| Compound | Theory | Remark | Result |
|---|---|---|---|
| KNb$_x$Sb$_{1-x}$O$_3$ (x = 0.5)/KTaO$_3$ interface, (001) orientation, at the in-plane lattice constant of CaZrO$_3$ | a dielectric-dependent hybrid + spin-orbit coupling | - | valence band lineup (KNb$_{0.5}$Sb$_{0.5}$O$_3$ measured from KTaO$_3$) -0.183 eV; calculated E$_g$(KNb$_{0.5}$Sb$_{0.5}$O$_3$) 4.33 eV; calculated E$_g$(KTaO$_3$) 3.73 eV |
| Al$_x$Ga$_{1-x}$As (x = 0.4375)/MgS$_{1-x}$Se$_x$ (x = 0.4375) interface, (110) orientation, at the in-plane lattice constant of In$_{0.6875}$Al$_{0.3125}$P | HSE06 + spin-orbit coupling | - | valence band lineup (Al$_{0.4375}$Ga$_{0.5625}$As measured from MgS$_{0.5625}$Se$_{0.4375}$) 2.15 eV; calculated E$_g$(Al$_{0.4375}$Ga$_{0.5625}$As) 1.59 eV; calculated E$_g$(MgS$_{0.5625}$Se$_{0.4375}$) 3.90 eV |
| β-(Al$_x$Ga$_{1-x}$)$_2$O$_3$ (x = 0.125)/β-(Al$_x$Ga$_{1-x}$)$_2$O$_3$ (x = 0.375) interface, (010) orientation, at the in-plane lattice constant of β-Ga$_2$O$_3$ | a dielectric-dependent hybrid + spin-orbit coupling | this method failed a lab check: barrier for holes | valence band lineup (β-Al$_{0.25}$Ga$_{1.75}$O$_3$ measured from β-Al$_{0.75}$Ga$_{1.25}$O$_3$) 0.0185 eV |
| β-(Al$_x$Ga$_{1-x}$)$_2$O$_3$ (x = 0.125)/β-Al$_{0.75}$In$_{0.5}$Ga$_{0.75}$O$_3$ interface, (010) orientation, at the in-plane lattice constant of β-Al$_{0.25}$Ga$_{1.75}$O$_3$ | a dielectric-dependent hybrid + spin-orbit coupling | this method failed a lab check: barrier for holes | valence band lineup (β-Al$_{0.25}$Ga$_{1.75}$O$_3$ measured from β-Al$_{0.75}$In$_{0.5}$Ga$_{0.75}$O$_3$) -0.0500 eV |
| Hg$_{0.25}$Cd$_{0.6875}$Mg$_{0.0625}$Te/InSb interface, (110) orientation, at the in-plane lattice constant of In$_{0.75}$Ga$_{0.25}$Sb | HSE06 + spin-orbit coupling | - | valence band lineup (Hg$_{0.25}$Cd$_{0.6875}$Mg$_{0.0625}$Te measured from InSb) -0.593 eV; calculated E$_g$(Hg$_{0.25}$Cd$_{0.6875}$Mg$_{0.0625}$Te) 0.880 eV |
| SrGeO$_3$/La$_x$Bi$_{1-x}$AlO$_3$ (x = 0.5) interface, (001) orientation, at the in-plane lattice constant of La$_{0.5}$Bi$_{0.5}$AlO$_3$ | a dielectric-dependent hybrid + spin-orbit coupling | - | valence band lineup (SrGeO$_3$ measured from La$_{0.5}$Bi$_{0.5}$AlO$_3$) -0.468 eV; calculated E$_g$(SrGeO$_3$) 2.65 eV; calculated E$_g$(La$_{0.5}$Bi$_{0.5}$AlO$_3$) 4.17 eV |
| β-Ga$_2$O$_3$/β-Al$_{0.75}$In$_{0.5}$Ga$_{0.75}$O$_3$ interface, (010) orientation, at the in-plane lattice constant of β-Ga$_2$O$_3$ | a dielectric-dependent hybrid + spin-orbit coupling | this method failed a lab check: barrier for holes | valence band lineup (β-Ga$_2$O$_3$ measured from β-Al$_{0.75}$In$_{0.5}$Ga$_{0.75}$O$_3$) -0.0537 eV |
| KTa$_x$Sb$_{1-x}$O$_3$ (x = 0.75)/KNbO$_3$ interface, (001) orientation, at the in-plane lattice constant of CaZrO$_3$ | a dielectric-dependent hybrid + spin-orbit coupling | - | valence band lineup (KTa$_{0.75}$Sb$_{0.25}$O$_3$ measured from KNbO$_3$) -0.342 eV; calculated E$_g$(KTa$_{0.75}$Sb$_{0.25}$O$_3$) 4.07 eV; calculated E$_g$(KNbO$_3$) 2.87 eV |
| β-Al0.75In0.25GaO3/β-Al0.75Ga1.25O3 on β-Ga2O3(001) | a dielectric-dependent hybrid + spin-orbit coupling | this method failed a lab check: barrier for holes | valence band lineup (β-Al$_{0.75}$In$_{0.25}$GaO$_3$ measured from β-Al$_{0.75}$Ga$_{1.25}$O$_3$) 0.0102 eV |
| In$_x$Ga$_{1-x}$N (x = 0.375)/In$_x$Ga$_{1-x}$N (x = 0.1875) interface, (0001) orientation, at the in-plane lattice constant of In$_{0.375}$Ga$_{0.625}$N | HSE06 + spin-orbit coupling | this method failed a lab check: barrier for holes | valence band lineup (In$_{0.375}$Ga$_{0.625}$N measured from In$_{0.1875}$Ga$_{0.8125}$N) 0.103 eV |
| Al$_x$Ga$_{1-x}$N (x = 0.25)/GaN interface, (0001) orientation, at the in-plane lattice constant of GaN | HSE06 + spin-orbit coupling | this method failed a lab check: barrier for holes | valence band lineup (Al$_{0.25}$Ga$_{0.75}$N measured from GaN) -0.184 eV |
| β-Al$_{1.25}$In$_{0.25}$Ga$_{0.5}$O$_3$/β-Ga$_2$O$_3$ interface, ($\bar{2}$01) orientation, at the in-plane lattice constant of β-AlGaO$_3$ | a dielectric-dependent hybrid + spin-orbit coupling | this method failed a lab check: barrier for holes | valence band lineup (β-Al$_{1.25}$In$_{0.25}$Ga$_{0.5}$O$_3$ measured from β-Ga$_2$O$_3$) -0.0891 eV |
| GaN/Al$_x$Ga$_{1-x}$N (x = 0.125) interface, (0001) orientation, at the in-plane lattice constant of ZnO | HSE06 + spin-orbit coupling | this method failed a lab check: barrier for holes | valence band lineup (GaN measured from Al$_{0.125}$Ga$_{0.875}$N) 0.0646 eV |
| In$_{0.3125}$Al$_{0.3125}$Ga$_{0.375}$N/Al$_x$Ga$_{1-x}$N (x = 0.3125) interface, (10$\bar{1}$0) orientation, at the in-plane lattice constant of ZnO | HSE06 + spin-orbit coupling | this method failed a lab check: barrier for holes | valence band lineup (In$_{0.3125}$Al$_{0.3125}$Ga$_{0.375}$N measured from Al$_{0.3125}$Ga$_{0.6875}$N) 0.0702 eV |
| K$_x$Na$_{1-x}$TaO$_3$ (x = 0.5)/SrTiO$_3$ interface, (001) orientation, at the in-plane lattice constant of Ba$_{0.5}$Ca$_{0.5}$TiO$_3$ | a dielectric-dependent hybrid + spin-orbit coupling | - | valence band lineup (K$_{0.5}$Na$_{0.5}$TaO$_3$ measured from SrTiO$_3$) -0.494 eV; calculated E$_g$(K$_{0.5}$Na$_{0.5}$TaO$_3$) 4.01 eV; calculated E$_g$(SrTiO$_3$) 3.45 eV |
| SrHf$_x$Ge$_{1-x}$O$_3$ (x = 0.5)/PbHfO$_3$ interface, (001) orientation, at the in-plane lattice constant of NdScO$_3$ | a dielectric-dependent hybrid + spin-orbit coupling | - | valence band lineup (SrHf$_{0.5}$Ge$_{0.5}$O$_3$ measured from PbHfO$_3$) -1.05 eV; calculated E$_g$(SrHf$_{0.5}$Ge$_{0.5}$O$_3$) 6.81 eV; calculated E$_g$(PbHfO$_3$) 3.10 eV |
| Ba$_{0.5}$Ca$_{0.5}$Hf$_{0.25}$Sn$_{0.75}$O$_3$/BaGeO$_3$ interface, (001) orientation, at the in-plane lattice constant of KNbO$_3$ | a dielectric-dependent hybrid + spin-orbit coupling | - | valence band lineup (Ba$_{0.5}$Ca$_{0.5}$Hf$_{0.25}$Sn$_{0.75}$O$_3$ measured from BaGeO$_3$) -0.795 eV; calculated E$_g$(Ba$_{0.5}$Ca$_{0.5}$Hf$_{0.25}$Sn$_{0.75}$O$_3$) 5.24 eV; calculated E$_g$(BaGeO$_3$) 1.70 eV |
| Al$_x$Ga$_{1-x}$N (x = 0.1875)/In$_{0.1875}$Al$_{0.5}$Ga$_{0.3125}$N interface, (10$\bar{1}$0) orientation, at the in-plane lattice constant of Al$_{0.1875}$Ga$_{0.8125}$N | HSE06 + spin-orbit coupling | this method failed a lab check: barrier for holes | valence band lineup (Al$_{0.1875}$Ga$_{0.8125}$N measured from In$_{0.1875}$Al$_{0.5}$Ga$_{0.3125}$N) 0.0423 eV |
| β-(In$_x$Ga$_{1-x}$)$_2$O$_3$ (x = 0.25)/β-(In$_x$Ga$_{1-x}$)$_2$O$_3$ (x = 0.125) interface, (001) orientation, at the in-plane lattice constant of β-Al$_{0.5}$In$_{0.5}$GaO$_3$ | a dielectric-dependent hybrid + spin-orbit coupling | this method failed a lab check: barrier for holes | valence band lineup (β-In$_{0.5}$Ga$_{1.5}$O$_3$ measured from β-In$_{0.25}$Ga$_{1.75}$O$_3$) 0.0364 eV |
| In$_{0.375}$Al$_{0.375}$Ga$_{0.25}$As$_{0.0625}$P$_{0.6875}$Sb$_{0.25}$/InP interface, (001) orientation, at the in-plane lattice constant of InP | HSE06 + spin-orbit coupling | - | valence band lineup (In$_{0.375}$Al$_{0.375}$Ga$_{0.25}$As$_{0.0625}$P$_{0.6875}$Sb$_{0.25}$ measured from InP) 0.498 eV; calculated E$_g$(InP) 1.38 eV |
| MgSe/InAs interface, (110) orientation, at the in-plane lattice constant of InAs$_{0.75}$P$_{0.25}$ | HSE06 + spin-orbit coupling | - | valence band lineup (MgSe measured from InAs) -1.81 eV; calculated E$_g$(MgSe) 3.34 eV; calculated E$_g$(InAs) 0.332 eV |
| NaTaO$_3$/Ca$_{0.5}$Pb$_{0.5}$Hf$_{0.25}$Ge$_{0.75}$O$_3$ interface, (001) orientation, at the in-plane lattice constant of LaGaO$_3$ | a dielectric-dependent hybrid + spin-orbit coupling | - | valence band lineup (NaTaO$_3$ measured from Ca$_{0.5}$Pb$_{0.5}$Hf$_{0.25}$Ge$_{0.75}$O$_3$) -1.43 eV; calculated E$_g$(NaTaO$_3$) 4.48 eV; calculated E$_g$(Ca$_{0.5}$Pb$_{0.5}$Hf$_{0.25}$Ge$_{0.75}$O$_3$) 3.51 eV |
| Ge/In$_{0.4375}$Ga$_{0.5625}$As$_{0.5}$P$_{0.5}$ interface, (110) orientation, at the in-plane lattice constant of Ge | HSE06 + spin-orbit coupling | - | valence band lineup (Ge measured from In$_{0.4375}$Ga$_{0.5625}$As$_{0.5}$P$_{0.5}$) 0.645 eV; calculated E$_g$(Ge) 0.716 eV; calculated E$_g$(In$_{0.4375}$Ga$_{0.5625}$As$_{0.5}$P$_{0.5}$) 1.38 eV |
| Sr$_x$Pb$_{1-x}$SnO$_3$ (x = 0.5)/SrSnO$_3$ interface, (001) orientation, at the in-plane lattice constant of Sr$_{0.5}$Pb$_{0.5}$SnO$_3$ | a dielectric-dependent hybrid + spin-orbit coupling | - | valence band lineup (Sr$_{0.5}$Pb$_{0.5}$SnO$_3$ measured from SrSnO$_3$) 1.06 eV; calculated E$_g$(Sr$_{0.5}$Pb$_{0.5}$SnO$_3$) 3.29 eV; calculated E$_g$(SrSnO$_3$) 4.22 eV |